First-principles data

compound  space group  functional  result  measured
CaMn4O6  No. 4  r2SCAN+U shifted to the HSE06 gap  index of refraction at 589 nm along a principal axis tilted 43° from a 2.09; n (E ∥ b, λ = 589 nm) 2.47; refractive index (589 nm, 31° from c) 3.09  -
Li2BaSnSe4  No. 121  r2SCAN+rVV10 shifted to the HSE06 gap  ordinary refractive index at 589 nm 2.51; index of refraction along c at a wavelength of 589 nm 2.45  -
K2Na3TlBr6  No. 12  r2SCAN+rVV10 shifted to the HSE06 gap  n (E ∥ b, λ = 589 nm) 1.80; index of refraction at 589 nm along a principal axis tilted 52° from a 1.81; refractive index (589 nm, 37° from c) 1.83  -
CsPaCl14  No. 1  r2SCAN+rVV10 shifted to the HSE06 gap  refractive index (589 nm, 30° from c) 1.95; refractive index for 589 nm light polarised at an angle of 24° to the b-axis 2.17; index of refraction at 589 nm along a principal axis tilted 44° from a 2.50  -
LaMgON  No. 29  r2SCAN shifted to the HSE06 gap  index of refraction along a at a wavelength of 589 nm 2.43; n (E ∥ b, λ = 589 nm) 2.28; index of refraction along c at a wavelength of 589 nm 2.38  -
BaVOF4  Pca21  r2SCAN+U shifted to the HSE06 gap  index of refraction along a at a wavelength of 589 nm 1.79; n (E ∥ b, λ = 589 nm) 1.68; index of refraction along c at a wavelength of 589 nm 1.92  -
Ba3SrPtBi2  No. 71  r2SCAN+rVV10 shifted to the HSE06 gap  index of refraction along a at a wavelength of 589 nm 4.11; n (E ∥ b, λ = 589 nm) 3.95; index of refraction along c at a wavelength of 589 nm 2.87  -
CsRbGd2S4  No. 187  r2SCAN+rVV10 shifted to the HSE06 gap  ordinary refractive index at 589 nm 2.33; index of refraction along c at a wavelength of 589 nm 2.23  -
Rb2Li14Pb3O14  No. 71  r2SCAN shifted to the HSE06 gap  index of refraction along a at a wavelength of 589 nm 1.93; n (E ∥ b, λ = 589 nm) 1.89; index of refraction along c at a wavelength of 589 nm 1.89  -
AcScO2Se  P4mm  r2SCAN shifted to the HSE06 gap  ordinary refractive index at 589 nm 2.19; index of refraction along c at a wavelength of 589 nm 2.27  -
CsCoScF6  No. 12  r2SCAN+U shifted to the HSE06 gap  index of refraction along c at a wavelength of 589 nm 1.48; n(589 nm) for E ⊥ bc 1.50; n (E ∥ b, λ = 589 nm) 1.51  -
CaGdAlO4  I4mm  r2SCAN shifted to the HSE06 gap  ordinary refractive index at 589 nm 1.94; index of refraction along c at a wavelength of 589 nm 1.98  CaGdAlO4 (I4/mmm): refractive index = 1.916 (at 1060 nm)
Ag2HgSiS4  No. 31  r2SCAN shifted to the HSE06 gap  index of refraction along a at a wavelength of 589 nm 2.69; n (E ∥ b, λ = 589 nm) 2.76; index of refraction along c at a wavelength of 589 nm 2.89  -
K2ScHCl6  No. 12  r2SCAN+rVV10 shifted to the HSE06 gap  RI at 589 nm (close to the ab-plane normal) 1.68; n (E ∥ b, λ = 589 nm) 1.71; index of refraction at 589 nm along a principal axis tilted 4° from a 1.82  -
PbAcO2I  No. 11  r2SCAN+rVV10 shifted to the HSE06 gap  n (E ∥ b, λ = 589 nm) 2.15; index of refraction along a at a wavelength of 589 nm 2.15; refractive index n for 589 nm light polarised normal to (001) 2.18  -
Rb2U3TcO12  R-3m  r2SCAN shifted to the HSE06 gap  ordinary refractive index at 589 nm 2.15; index of refraction along c at a wavelength of 589 nm 2.26  -
LiPdPSe4  I4/mcm  r2SCAN shifted to the HSE06 gap  ordinary refractive index at 589 nm 2.76; index of refraction along c at a wavelength of 589 nm 3.93  -
Rb3ZnNi2F9  No. 164  r2SCAN+U shifted to the HSE06 gap  ordinary refractive index at 589 nm 1.55; index of refraction along c at a wavelength of 589 nm 1.56  -
Ca2Ti2SnO8  No. 12  r2SCAN shifted to the HSE06 gap  index of refraction at 589 nm along a principal axis tilted 4° from a 1.93; RI at 589 nm (close to the ab-plane normal) 2.05; n (E ∥ b, λ = 589 nm) 2.07  -
CsTl5O8  No. 12  r2SCAN shifted to the HSE06 gap  index of refraction at 589 nm along a principal axis tilted 51° from a 2.63; n (E ∥ b, λ = 589 nm) 2.64; refractive index (589 nm, 37° from c) 2.68  -
V3(PO4)2  No. 14  r2SCAN+U shifted to the HSE06 gap  refractive index (589 nm, 59° from c) 1.71; index of refraction at 589 nm along a principal axis tilted 24° from a 1.75; n (E ∥ b, λ = 589 nm) 1.75  -
CoSbS3  Pnma  r2SCAN shifted to the HSE06 gap  index of refraction along a at a wavelength of 589 nm 4.76; n (E ∥ b, λ = 589 nm) 5.07; index of refraction along c at a wavelength of 589 nm 5.36  -
K2CeBr4F2  No. 12  r2SCAN+rVV10 shifted to the HSE06 gap  refractive index (589 nm, 47° from c) 1.76; index of refraction at 589 nm along a principal axis tilted 36° from a 1.99; n (E ∥ b, λ = 589 nm) 2.07  -
NH4SbO2  No. 14  r2SCAN+rVV10 shifted to the HSE06 gap  refractive index (589 nm, 31° from c) 1.85; index of refraction at 589 nm along a principal axis tilted 28° from a 1.99; n (E ∥ b, λ = 589 nm) 2.00  -
LaSeS  P21/c  r2SCAN shifted to the HSE06 gap  index of refraction at 589 nm along a principal axis tilted 3° from a 2.96; RI at 589 nm (close to the ab-plane normal) 4.10; n (E ∥ b, λ = 589 nm) 4.09  -
gillespite-type CaCrSi4O10  -  r2SCAN+U shifted to the HSE06 gap  ordinary refractive index at 589 nm 1.62; index of refraction along c at a wavelength of 589 nm 1.63  -
PbCeWO6  No. 163  r2SCAN shifted to the HSE06 gap  ordinary refractive index at 589 nm 2.42; index of refraction along c at a wavelength of 589 nm 2.23  -
LaBi3Cr4O12  Pm  r2SCAN+U shifted to the HSE06 gap  refractive index (589 nm, 20° from c) 2.54; n (E ∥ b, λ = 589 nm) 2.55; index of refraction at 589 nm along a principal axis tilted 20° from a 2.57  -
C18H8N2  No. 14  r2SCAN+rVV10 shifted to the HSE06 gap  index of refraction at 589 nm along a principal axis tilted 22° from a 1.63; n (E ∥ b, λ = 589 nm) 2.58; refractive index (589 nm, 34° from c) 4.28  -
KPbBiCl6  No. 163  r2SCAN+rVV10 shifted to the HSE06 gap  ordinary refractive index at 589 nm 1.97; index of refraction along c at a wavelength of 589 nm 1.92  -
Ag5Mn2F12  No. 12  r2SCAN+U shifted to the HSE06 gap  refractive index n for 589 nm light polarised normal to (001) 2.01; index of refraction along a at a wavelength of 589 nm 3.22; n (E ∥ b, λ = 589 nm) 3.50  -
Sr4CoTiO8  No. 65  r2SCAN+U shifted to the HSE06 gap  index of refraction along a at a wavelength of 589 nm 2.36; n (E ∥ b, λ = 589 nm) 2.39; index of refraction along c at a wavelength of 589 nm 2.38  -